DFT results

When a neutral H interstitial in ZnV2O6 (C2) (36-atom cell, from the pure elements) is calculated with PBE, the formation energy E_f is -0.1 eV.
When the (100) surface of GeSiO4 (P-421m) (8.7 Å film) is calculated with PBE, the mean nearest-neighbor separation is 1.776 Å, the film thickness (nucleus to nucleus) is 8.429 Å and the smallest interatomic separation is 1.713 Å.
We ran LDA on a (101) slab of tetragonal ZrGeSb (P4/nmm) (thickness t = 10.4 Å) and found that its work function Φ is 4.8 eV.
When the (11-20) surface of TlInS2-II (R-3m) (5.8 Å film) is calculated with PET-MAD-S 1.6 (machine-learned potential), the surface energy γ is 0.5 J m-2.
We ran r2SCAN on monoclinic Ga4AlP4As (Cm) and found that its unit-cell parameter a is 12.89 Å, its unit cell dimension b is 3.887 Å, its c-axis length is 9.518 Å, its ρ is 4.039 g/cc, its mean nearest-neighbor separation is 2.368 Å and its ∠(a, c) of the conventional cell is 119.5 deg.
When neutral Cu_{i} in orthorhombic GaAlPSb (Pmm2) (32-atom simulation cell) is calculated with PBEsol, the theoretical highest occupied to lowest unoccupied eigenvalue gap is 0.000 eV.
We ran PBEsol on rhombohedral cobalt nickel silicide (CoNi3Si4) (R3) (remark: doubtful: the average over energy may be far from the value at the Fermi level itself, and can even change the other way) and found that its density of electronic states g(E) within roughly 0.4 eV on either side of the Fermi level is 0.345 states/eV per atom.
We ran PET-OMat-S (machine-learned potential) on NbGeSb (P4/nmm) and found that its ΔE_f is -0.3 eV atom⁻¹.